Crystal & System & Method & Remark & Result \\
\hline
α-cristobalite SiO2(101) with 4.9 single silanols per nm² & reaction O-GaMe2* + N2O → O-GaMe(OMe)* + N2 (oxidant's insertion; following O-H* + GaMe3 → O-GaMe2* + CH4; the grafted Ga is bonded to one O and one OH of the surface), 1.63 nm² cell & RPBE//r2SCAN+rVV10 & not checked against measurements & intrinsic activation energy (adsorbed state to transition state) 2.08 eV; transition-state energy relative to the separated reactants 2.17 eV; reverse barrier from the adsorbed products 4.55 eV; overall activation energy (maximum energy increase from any state to any later state, including desorption) 2.17 eV \\
clean Si(111) 2×2 surface with Si adatoms & reaction GeH3C4H9(g) → GeH2C4H9* + H* (dissociative adsorption; GeH2C4H9 goes to the Si adatom and H to the Si rest atom) at an adatom and the nearest rest atom (bare Si and bare Si), 1.54 nm² surface cell & RPBE//r2SCAN+rVV10 & r2SCAN+rVV10 missed its lab check on barriers; a barrierless path may exist; a lower path may exist & ΔE‡ (from the adsorbed state) 0.79 eV; transition-state energy relative to the separated reactants 1.05 eV; reverse barrier 2.41 eV; max(Ej − Ei) over all states i and later states j of the reaction path 1.05 eV \\
(111) surface of germanium with one H atop every top-layer Ge atom & etch step I(g) → I (on its neighbour Ge), with the surface's Ge-Ge (the named bond) parted, which frees GeI3 (the first reaction of I• near the Ge-Ge back bond of (*Ge)GeI3), 1.25 nm² surface cell & r2SCAN+rVV10 & this method missed its lab check on barriers; a barrierless path may exist; a lower path may exist; another bond may react more easily; semilocal DFT tends to lower or remove radicals' barriers & barrier height measured from the adsorbed state 0.75 eV; reverse barrier 1.32 eV \\
β-Si3N4(0001) with 6.0 NH2 and 6.0 NH per nm² & reaction N-H* + ScCp3 → N-Sc(C5H5)2* + CpH (first ligand exchange), 1.50 nm² cell & r2SCAN+rVV10 & this method missed its lab check on barriers & intrinsic activation energy (adsorbed state to transition state) 1.52 eV; transition-state energy relative to the separated reactants 0.51 eV; reverse barrier from the adsorbed products 0.79 eV; overall activation energy (maximum energy increase from any state to any later state, including desorption) 1.52 eV \\